First-principles data

According to r2SCAN meta-GGA, WSi [P213] has a compression modulus of 249 GPa.
According to r2SCAN meta-GGA, LuNiSn [Pnma] has a compression modulus of 105 GPa.
According to r2SCAN meta-GGA, SrAuIn4 [Cmcm] has a compression modulus of 52 GPa.
According to r2SCAN meta-GGA, YF3 [P-3c1] has a compression modulus of 137 GPa.
According to r2SCAN meta-GGA, Ir2HfSi [Cmcm] has a compression modulus of 255 GPa.
At the r2SCAN meta-GGA level, CaPtGa [Pnma] shows a compression modulus of 92 GPa.
According to r2SCAN meta-GGA, α-Tl has a compression modulus of 32 GPa. As measured, Tl (P63/mmc) has a bulk modulus of 35.9 GPa (hcp).
At the r2SCAN meta-GGA level, YZnGe [P63/mmc] shows a compression modulus of 85 GPa.
At the r2SCAN meta-GGA level, Hf4AgZn [P4/mmm] shows a compression modulus of 119 GPa.
According to r2SCAN meta-GGA, MgB2O4 [C2/c] has a compression modulus of 166 GPa.
At the r2SCAN meta-GGA level, hexagonal ZrO shows a compression modulus of 211 GPa.
At the r2SCAN meta-GGA level, ZrRhGe [Pnma] shows a compression modulus of 178 GPa.
According to r2SCAN meta-GGA, Ti5N2 [C2/c] has a compression modulus of 183 GPa.
According to r2SCAN meta-GGA, Ca2AlTaO6 [P21/c] has a compression modulus of 192 GPa.
At the r2SCAN+rVV10 level, AlGeSe [R-3m] shows a compression modulus of 38 GPa.
At the r2SCAN meta-GGA level, SrZnO2 [P3121] shows a compression modulus of 102 GPa.